Calculated properties

ZnO (P63mc) with La on 1.39% of the Zn sites (5.9×10²⁰ cm⁻³), periodic array of neutral dopants, at the undoped r2SCAN lattice by DFT-r2SCAN (remark: not checked against measurements) → change from spin-orbit coupling in the Fermi level's depth in the band (undoped host with as many electrons in rigid bands) 0.000 eV
reaction Co(iPr-amd)2* → Co(CH3CH(CH3)NC(CH2)NCH(CH3)CH3)(iPr-amd)* + H* on Si-terminated CoSi2(111) precovered with 6.1 Co per nm², 1.49 nm² cell, iPr-amd: N,N'-diisopropylacetamidinate by harmonic transition-state theory on optB88-vdW//rev-vdW-DF2 (remark: the same calculation in rev-vdW-DF2 missed its lab check on clean surfaces' barriers; the program warned about an electronic state; may be too fast, as any rise to the separated fragments isn't counted) → log10 of the forward rate constant in s⁻¹ (200 °C) 2.4, log10 of the forward rate constant in s⁻¹ (300 °C) 4.0, log10 of the forward rate constant in s⁻¹ (400 °C) 5.2, log10 of the reaction probability per collision from the gas (300 °C) 0.0
clean Co(0001), C atom (bonded to 3 H and N; one of 3 alike) of intact adsorbed NMe3, coverage 1.19 per nm² by PBEsol ΔSCF on r2SCAN+rVV10 geometries (remark: not checked against measurements) → core-level C 1s binding-energy shift (relative to C bonded to 3 H and N in gaseous NMe3, after adding the adsorbate-free surface's work function) -0.68 eV
amorphous hydrogenated silicon carbide (a-SiC:H) containing 42 at.% hydrogen (Si40C44H60 model), reaction Si-C + HBr → Si-Br + H-C of one molecule with one Si-C bond, at one 1.9 Å bond picked for a low transition state, with the attacked Si bonded to 4 C, and the leaving C to 4 Si at angles of 84°, 104° and 136° to the bond by PBE0-D3(BJ) on r2SCAN+rVV10 geometries (remark: not checked against measurements; the glass is a bond-switching model; the molecule is no longer intact at the start) → energy of the molecule beside the bond before it reacts (relative to the free gas and the empty glass) -0.18 eV
4H-SiC (P63mc), O on C's site next to Si on C's site, 4H polytype, charge +1, spin 1/2, on the hexagonal site of C and the quasi-cubic site of C, about Cs symmetry, nucleus: Si with 4 Si at 2.15 to 2.20 Å, part of the defect, 3.12 Å from the atom with the most spin by r2SCAN on HSE06 geometries (remark: this charge is never the stable one; the isotropic part lacks core polarization) → isotropic ²⁹Si hyperfine coupling a 2.79 MHz, axial ²⁹Si hyperfine coupling b (A∥ = a + 2b) -0.58 MHz
SiH3SiHSiH3/NiSi2(111) (Si termination, PF3 precoverage 1.7 nm⁻²), 1.15 nm² cell by rev-vdW-DF2 (remark: this method missed its lab check on clean surfaces; an adsorbed state may be short-lived) → formation energy (against SiH4(g) and H2(g)) -1.02 eV, change in adsorption energy from the clean surface (positive if weaker) -0.16 eV
α-quartz SiO2(0001) with 9.7 geminal silanols per nm², after 6.3 exchanges per nm² of OH for Cl, one impact of a neutral 50 eV Ar atom, incident along the normal, aimed at a point 0.1 Å from the highest Si atom, on a line that passes 1.97 Å from Cl 2.7 Å above the top and 1.32 Å from H 1.7 Å above the top, slab at 0 K by DFT-r2SCAN (remark: not checked against measurements; a longer run might end differently; one trajectory, not a mean) → lasting energy change (of the relaxed slab and whatever left it, at rest, over the untouched slab and the free projectile) 3.44 eV
P_In near the Al2O3/In-terminated InP(001) interface, 0.4 Å into the InP from interface 1, the upper cation-terminated (001) face of InP against Al2O3, at a site bonded to 3 O + 2 P, Fermi level at the VBM of InP, against black P and tetragonal In by DFT-HSE06 (remark: one site in one model; a hybrid's energy for a metal is a doubtful reference; not checked against measurements) → formation energy (charge +1) 1.30 eV, formation energy (charge -1) 3.86 eV, formation energy (charge -2) 5.37 eV